[r2SCAN+rVV10] glassy Hf2Si2O5N2, reaction Hf-O + H2 → Hf-H + H-O of one molecule with one Hf-O bond, at one 2.11 Å bond picked as typical, with the attacked Hf bonded to 4 O and 2 N, and the leaving O to 1 Si and 2 Hf at angles of 97° and 100° to the bond, in the product (remark: a learned potential made the glass; other bonds change too; the search may have missed a lower form): Bader charge on Hf at the site of attack = 2.45 e, net Bader charge on the departing O = -1.45 e, Bader charge on the attacking H atom of the molecule = -0.52 e, Bader charge on the transferred H atom = 0.64 e
[r2SCAN+rVV10] amorphous HfSiO4, reaction Hf-O + CH3OH → Hf-OCH3 + H-O of one molecule with one Hf-O bond, at one 1.87 Å bond picked for a low product, with the attacked Hf bonded to 6 O, and the leaving O to 2 Hf at an angle of 149° to the bond, in the product (remark: a learned potential made the glass; other bonds change too; the attacked bond doesn't fully break): Bader charge on Hf at the site of attack = 2.67 e, net Bader charge on the departing O = -1.31 e, Bader charge of the oxygen from the molecule = -1.21 e, Bader charge on the transferred H atom = 0.64 e